Computed values

When trigonal LuAlWO₆ (lutetium aluminum tungsten oxide) [No. 149] is calculated with DFT-PBEsol, the compression modulus is 172 GPa.

We ran rVV10 on trigonal Zr₃SeTe₅ [No. 156] and found that its compression modulus is 30 GPa.

We ran DFT-PBEsol on tetragonal Ti-V-Pt compound Ti₂VPt [No. 123] and found that its compression modulus is 182 GPa.

We ran DFT-HSE06 on tetragonal SrCaLa₄In₂N₂ [No. 139] and found that its compression modulus is 63 GPa.

When tetragonal V-Ru-In compound V₂Ru₃In [No. 123] is calculated with PET-MAD-S 1.6 (machine-learned potential), the compression modulus is 181 GPa.

We ran SevenNet-0 (machine-learned potential) on trigonal YHf₂N₃ (yttrium hafnium nitride) [No. 164] and found that its compression modulus is 212 GPa.

When tetragonal Nb-Ta-W compound NbTa₂W₃ [No. 123] is calculated with DFT-PBEsol, the compression modulus is 259 GPa.

We ran DFT-PBEsol on Hf4NiAl [I422] and found that its compression modulus is 128 GPa.

When CaMgAgLa [F-43m] is calculated with PET-OMat-S (machine-learned potential), the compression modulus is 35 GPa.

We ran DFT-HSE06 on SrMgLa2 [Fm-3m] and found that its compression modulus is 26 GPa.

When triclinic AgCuVSO₃ [No. 1] is calculated with MACE-MPA-0 (machine-learned potential), the compression modulus is 30 GPa.

We ran DFT-HSE06 on cubic Cr-Fe-Pd compound CrFe₄Pd [No. 216] and found that its compression modulus is 129 GPa.

We ran EAM (force field) on tetragonal Co-Pt-Ni compound Co₅PtNi₂ [No. 139] and found that its compression modulus is 187 GPa.

When trigonal Ba₃S₂Te [No. 164] is calculated with PBEsol+D3(BJ), the compression modulus is 45 GPa.

When monoclinic CuAgCdSiS₂Te₂ [No. 5] is calculated with PET-OMAD-S (machine-learned potential), the compression modulus is 56 GPa.

When MgCdZn2Se3S [Cm] is calculated with MACE-MPA-0+D3(BJ) (machine-learned potential), the compression modulus is 57 GPa.

We ran DFT-PBEsol on tetragonal Ti-Ru-In compound Ti₂Ru₃In [No. 123] and found that its compression modulus is 214 GPa.

We ran DFT-PBEsol on monoclinic Ba₃Sr₃AsP₂Br₃ [No. 8] and found that its compression modulus is 31 GPa.

We ran PET-OMAD-S (machine-learned potential) on Be3Zn2SeTe4 [R3m] and found that its compression modulus is 57 GPa.

When cubic Sc-Mn-Ni compound ScMnNi₄ [No. 216] is calculated with MACE-MPA-0 (machine-learned potential), the compression modulus is 142 GPa.

When hexagonal Cu-Ag compound Cu₃Ag [No. 187] is calculated with DFT-HSE06, the compression modulus is 110 GPa.

When orthorhombic Zr₃TiN₄O₂ [No. 38] is calculated with MACE-MPA-0 (machine-learned potential), the compression modulus is 131 GPa.

We ran DFT-PBEsol on WMoRh2 [I4/mmm] and found that its compression modulus is 310 GPa.

When CaNi4AsP2 [P4/mmm] is calculated with PET-OMat-S (machine-learned potential), the compression modulus is 125 GPa.